First-principles data

rev-vdW-DF2 run on hydroxylated (101) face of α-cristobalite SiO2 with 4.9 OH nm⁻² present as single silanols, band of the Mo-Cl stretch of Cl bonded to Mo (mixed with the skeletal bend at Mo bonded to Cl and three O; one mode per cell) at the reacting site after the step O-SiMe3* + MoO2Cl2 → O-MoO2Cl* + SiMe3Cl (earlier: SiMe3(NMe2) binds at O-H and loses NMe2 as HNMe2), 1.6 nm² cell (remark: the product may have lower forms) finished: ⟨d⟩ of the stretching bonds = 2.275 Å